formula; symmetry; case; experiment; method; remark; E_form [eV atom⁻¹]
CuAg3Cd2Ge2S2Te6; P1; -; -; MACE-MPA-0 (machine-learned potential); -; -0.23
tetragonal ordered W₀.₅Mo₀.₅GeSi; P4/mmm, No. 123; -; -; DFT-HSE06; doubtful: it includes the strain energy of another functional's geometry; -0.25
monoclinic gallium(III) sulfide; -; -; formation enthalpy -516.3 kJ/mol (298 K); TPSS; -; -0.69
triclinic ordered H₂Al₀.₅In₀.₅Cl₅; P1, No. 1; -; -; MACE-MPA-0+D3(BJ) (machine-learned potential); -; -1.08
rhombohedral intermetallic YNi₄GaAl₂; R-3m, No. 166; -; -; r2SCAN+rVV10; -; -0.51
tetragonal intermetallic TiMo₅Al₂; P-4m2, No. 115; -; -; DFT-r2SCAN; -; -0.29
orthorhombic intermetallic YbPdPt₄; Cmmm, No. 65; -; -; SevenNet-0 (machine-learned potential); -; -0.57
triclinic ordered CuTe₀.₁₂₅Se₀.₃₇₅S₀.₅; P1, No. 1; -; -; DFT-HSE06; doubtful: it includes the strain energy of another functional's geometry; -0.13
monoclinic gallium sulfide (Ga₂S₅); C2/m, No. 12; -; -; DFT (LDA); -; -0.48
monoclinic intermetallic AuCu₂NiSn₂; C2/m, No. 12; -; -; DFT-r2SCAN; -; -0.06
tetragonal Rb₄OBr₂; I4/mmm, No. 139; -; -; r2SCAN+D3(BJ); doubtful: it includes the strain energy of another functional's geometry; -1.72
orthorhombic intermetallic Pt₂Co₃Cu₃; C222, No. 21; -; -; DFT-HSE06; doubtful: the cell isn't fully relaxed; -0.24
rhombohedral cobalt nickel oxide (Co₃NiO₈); R-3m, No. 166; -; -; r2SCAN+rVV10; -; -1.01
In3Al2P2N2As; Pm; -; -; DFT-PBEsol; -; -0.21
tetragonal lanthanum platinum telluride (La₃PtTe₂); I4/mmm, No. 139; -; -; rev-vdW-DF2; doubtful: it includes the strain energy of another functional's geometry; -1.36
orthorhombic ordered ZnP₀.₅Sb₁.₅; Cmc2₁, No. 36; -; -; PET-OMAD-S (machine-learned potential); -; 0.07
ZrTi3V8N4; I4mm; -; -; DFT-PBEsol; -; -0.97
monoclinic Zr₂SnWS₆Se₂; Cm, No. 8; -; -; PET-MAD-S 1.6 (machine-learned potential); doubtful: it includes the strain energy of another functional's geometry; -1.08
orthorhombic niobium cobalt telluride (NbCoTe₂); Cmce, No. 64; nanosheet, 1 layer thick; -; MACE-MPA-0 (machine-learned potential); doubtful: it includes the strain energy of another functional's geometry; -0.39
cubic PtSbAs; P2₁3, No. 198; -; -; DFT-PBEsol; -; -0.51
Ba2TiO4; P21/c; -; formation enthalpy -2243 kJ/mol (298 K); r2SCAN+D3(BJ)-ATM; doubtful: it includes the strain energy of another functional's geometry; -3.33
orthorhombic lanthanum palladium gallium silicide (LaPdGa₂Si); Imm2, No. 44; -; -; r2SCAN+SOC; -; -0.78
rhombohedral ordered Mg₀.₂₅Cd₀.₇₅S₀.₅Se₀.₅; R3m, No. 160; -; -; DFT-PBEsol; -; -0.78
cubic ordered In₀.₇₅Ga₀.₂₅P; Pm-3m, No. 221; -; -; DFT-r2SCAN; -; -0.05
tetragonal tantalum gold antimonide (Ta₆AuSb); P-4m2, No. 115; -; -; DFT-HSE06; -; -0.12
TaNbMoMn; P4mm; -; -; DFT-PBEsol; -; -0.14
PbGe2Se3; Cmcm; -; -; PET-OMat-S (machine-learned potential); -; -0.19
CaPd2Au4; I4/mmm; -; -; r2SCAN+SOC; doubtful: it includes the strain energy of another functional's geometry; -0.46
Ti5Co4Al; P4/mmm; -; -; DFT-PBEsol; -; -0.40
tetragonal titanium tantalum niobium nitride (TiTaNb₂N₄); P4mm, No. 99; -; -; DFT-r2SCAN; -; -1.32
rhombohedral intermetallic BaRhZn₂; R3m, No. 160; -; -; SG4; doubtful: it includes the strain energy of another functional's geometry; -0.26
tetragonal manganese silver indium sulfide (MnAgIn₂S₄); I-42m, No. 121; -; -; vdW-DF2; doubtful: it includes the strain energy of another functional's geometry; -0.56